DFT results

We ran DD-RSH-CAM on the Pd interstitial (Pd_i) in B4C (Cm, no. 8) (remark: a lower state may be missing; a charge may not be stable; this method missed its lab check) and found that its upper limit of the stable charge-state range is 2 e.